crystal	space group	system	functional	electronic DOS in a window of about ±0.4 eV centered on the Fermi energy [states/eV per atom]
Ba2CaBiO6	R-3	neutral O vacancy, 30-atom cell	WC	0.614
Zr$_{4}$FeNi intermetallic	No. 97	Cu substitutional on Fe, 1 out of 4	HSE06	0.746